At the r2SCAN+rVV10 level, tin lead selenide (SnPb3Se4) in C2/m, no. 12 shows an E_f of -0.4 eV atom⁻¹.
At the PET-OMat-S (machine-learned potential) level, the Ag-Cu-In compound AgCu3In in P-1, no. 2 shows an E_f of 0.0 eV atom⁻¹.
According to DFT (r2SCAN), zirconium nickel antimonide (Zr2Ni2Sb) in P4/mbm, no. 127 has an E_f of -0.6 eV atom⁻¹.
According to r2SCAN+D3(BJ)-ATM, the Ca-Pd-In-Sn compound Ca3PdIn3Sn2 in P-62m, no. 189 has an E_f of -0.7 eV atom⁻¹.